Simulation summary

GdNiB5O10 (#14); r2SCAN+U; average Bader volume per Gd atom: 13.8 Å3; average Bader volume per Ni atom: 9.6 Å3; average Bader volume per B atom: 1.3 Å3; average Bader volume per O atom: 12.2 Å3
C4H8Cl4N3O2P3 (Cc); r2SCAN+rVV10; average Bader volume per C atom: 8.1 Å3; average Bader volume per H atom: 6.6 Å3; average Bader volume per P atom: 4.2 Å3; average Bader volume per O atom: 15.1 Å3; average Bader volume per N atom: 19.4 Å3; average Bader volume per Cl atom: 31.5 Å3
Y3MnAu5 (#148); r²SCAN; average Bader volume per Y atom: 14.8 Å3; average Bader volume per Mn atom: 12.8 Å3; average Bader volume per Au atom: 26.5 Å3
CaYPd (I4mm); r²SCAN; average Bader volume per Ca atom: 17.3 Å3; average Bader volume per Y atom: 28.3 Å3; average Bader volume per Pd atom: 36.4 Å3